First-principles data

- Ti5Mn2In3 [P4/mmm]: r2SCAN largest local moment 2.50 μ_B, magnetization 0.00 T, magnitude of the spin polarization at the Fermi level 0.00 %, ferromagnetic stabilization energy relative to the lowest competing magnetic order -6 meV per magnetic atom
- MgHfZn2 [P3]: r2SCAN (remark: the magnetic order is undecided) largest local moment 0.64 μ_B, magnetization 0.14 T, magnitude of the spin polarization at the Fermi level 2 %, ferromagnetic stabilization energy relative to the lowest competing magnetic order 0.0 meV per magnetic atom
- Ti2SiS5 [P-1]: r2SCAN+rVV10 largest local moment 0.63 μ_B, magnetization 0.00 T, magnitude of the spin polarization at the Fermi level 0.00 %, ferromagnetic stabilization energy relative to the lowest competing magnetic order -24 meV per magnetic atom
- RhNb2O7 [Pnma]: r2SCAN+rVV10 largest local moment 0.32 μ_B, magnetization 0.00 T, ferromagnetic stabilization energy relative to the lowest competing magnetic order -7 meV per magnetic atom